DFT results

DFT-PBEsol run on diindium trioxide (space group C2/m, no. 12) finished: lowest optical phonon at the zone centre (negative if imaginary) = 63.58 cm⁻¹
DFT-HSE06 run on LaRu2SiAs (space group I4mm, no. 107), external pressure of 2 GPa finished: lowest optical phonon at the zone centre (negative if imaginary) = 125.4 cm⁻¹
SevenNet-l3i5 (machine-learned potential) run on K2TlAsI6 (space group R3, no. 146) finished: lowest optical phonon at the zone centre (negative if imaginary) = 20.13 cm⁻¹
PBEsol+D3(BJ) run on Cu2Bi2O2SSe (space group P4mm, no. 99) finished: lowest optical phonon at the zone centre (negative if imaginary) = 64.26 cm⁻¹
PET-OMAD-S (machine-learned potential) run on LaMo2Si2C (space group P4/mmm) finished: lowest optical phonon at the zone centre (negative if imaginary) = 112.8 cm⁻¹
PET-OMAD-S (machine-learned potential) run on NaAg3HfSe4 (space group P-43m, no. 215) finished: lowest optical phonon at the zone centre (negative if imaginary) = 34.90 cm⁻¹
DFT-r2SCAN run on SrCaPtCu (space group F-43m), on the lattice of SrCaPtAu finished: lowest optical phonon at the zone centre (negative if imaginary) = 52.25 cm⁻¹
DFT-r2SCAN run on In4N3P (space group P3m1) finished: lowest optical phonon at the zone centre (negative if imaginary) = 45.24 cm⁻¹
DFT-PBEsol run on Cd3SnTe4 (space group I-42m, no. 121) finished: lowest optical phonon at the zone centre (negative if imaginary) = 24.17 cm⁻¹
DFT-r2SCAN run on BaCaZnTe3 (space group Cmcm) finished: lowest optical phonon at the zone centre (negative if imaginary) = 29.32 cm⁻¹, mean electronic relative permittivity = 6.391, long-wavelength refractive index (mean over directions) = 2.528
DFT-HSE06 run on In2BBi3 (space group Cm, no. 8) finished: lowest optical phonon at the zone centre (negative if imaginary) = 11.55 cm⁻¹
DFT-r2SCAN run on AuInPd (space group R-3m, no. 166) finished: lowest optical phonon at the zone centre (negative if imaginary) = 29.38 cm⁻¹
Stillinger-Weber (force field) run on Cd7Se5Te2 (space group R3m, no. 160) finished: lowest optical phonon at the zone centre (negative if imaginary) = 26.22 cm⁻¹
DFT-PBEsol run on HfTiCu (space group I4mm, no. 107), +1.5% uniaxial strain parallel to [100] finished: lowest optical phonon at the zone centre (negative if imaginary) = 138.4 cm⁻¹
MACE-MPA-0 (machine-learned potential) run on HfNi4Au (space group F-43m, no. 216) finished: lowest optical phonon at the zone centre (negative if imaginary) = 103.5 cm⁻¹
DFT (LDA) run on ε-dititanium nitride finished: lowest optical phonon at the zone centre (negative if imaginary) = 80.30 cm⁻¹
DFT-PBEsol run on hafnium lead carbide MAX phase, biaxially strained by +1.5% in the (0001) plane, cell otherwise fixed finished: lowest optical phonon at the zone centre (negative if imaginary) = 43.43 cm⁻¹
PET-MAD-S 1.6 (machine-learned potential) run on MgHgTe2 (space group Pmn21), at 4 GPa finished: lowest optical phonon at the zone centre (negative if imaginary) = 13.88 cm⁻¹
DFT-PBEsol run on VNbMoP3 (space group R3, no. 146), biaxially strained by +1.6% in the (0001) plane, cell otherwise fixed finished: lowest optical phonon at the zone centre (negative if imaginary) = 195.7 cm⁻¹
DFT-r2SCAN run on ScGa3Al4N8 (space group P3m1, no. 156) finished: lowest optical phonon at the zone centre (negative if imaginary) = 58.32 cm⁻¹, mean lattice thermal conductivity at 300 K = 95.09 W/(m K), lattice thermal conductivity across the c axis at 300 K = 122.8 W/(m K), lattice thermal conductivity along the c axis at 300 K = 39.77 W/(m K), mean lattice thermal conductivity at 300 K with a single isotope of each element = 99.66 W/(m K)
DFT (LDA) run on CaS2 (space group Immm) (remark: doubtful: differences from other cells or methods may come from unequal k-meshes, smearings or other settings) finished: lowest optical phonon at the zone centre (negative if imaginary) = 114.4 cm⁻¹
DFT-PBEsol run on RuRhAl (space group Cmcm, no. 63) finished: lowest optical phonon at the zone centre (negative if imaginary) = -87.27 cm⁻¹
DFT-PBEsol run on barium tellurite (space group P2_1/m, no. 11) finished: lowest optical phonon at the zone centre (negative if imaginary) = 39.81 cm⁻¹
DFT-r2SCAN run on Ca3GaO (space group Pm-3m, no. 221), +1.6% (001) biaxial strain (remark: doubtful) finished: lowest optical phonon at the zone centre (negative if imaginary) = 103.0 cm⁻¹